DFT results

formula & space group & case & theory & remark & result \\
\hline
tetragonal Cr$_{2}$WMoSr$_{4}$O$_{12}$ & I4/mmm, tetragonal & - & GGA-PBE & not the ground state; doubtful: it includes the strain energy of another functional's geometry & ΔH$_{mix}$ relative to Sr$_{2}$MoCrO$_{6}$ (P4/mmm) and Sr$_{2}$WCrO$_{6}$ (P4/mmm) -4.866 meV atom⁻¹ \\
α-aluminum (1 1 1) & - & 9.3 Å thick film & WC & - & mean density of states in a window of roughly ±0.2 eV centred on E$_{F}$ 0.482 states/eV per atom \\
triclinic CdZnBe$_{10}$O$_{12}$ & P1, triclinic & - & r2SCAN+rVV10 & doubtful: it includes the strain energy of another functional's geometry & formation energy from the elements -2.66 eV per atom \\
B2 FeCo (1 1 0) & - & 15.8 Å thick film & GGA-PBEsol & - & mean density of states in a window of roughly ±0.2 eV centred on E$_{F}$ 0.696 states/eV per atom; spin polarization P close to the Fermi level -55.06 %; highest spin magnetic moment among all atomic sites 2.836 μ_B \\
tetragonal RuWTa$_{2}$ (1 1 0) & P4/mmm, tetragonal & 4.5 Å thick film & GGA-PBEsol & - & surface energy 2.94 J m-2 \\
Ta2NbRu3 & P4/mmm & (110) surface, 6.4 Å film & GGA-PBEsol & - & electron work function 4.62 eV \\
CuAl & - & film with its surfaces parallel to the (100) planes, thickness of about 9 Å, with substitution of the outermost Al by Ni & GGA-PBEsol & - & mean nearest-neighbour (NN) spacing 2.441 Å; vertical distance between the top and bottom atoms 7.225 Å; shortest interatomic distance between a substituted site and the remainder of the film 2.384 Å \\
LiInS$_{2}$ (lithium indium sulfide) & - & film with its surfaces parallel to the (11-20) planes, around 8 Å in thickness, indices relative to the ordered structure's axes, outermost S exchanged for Se & GGA-PBEsol & - & theoretical bandgap 2.30 eV \\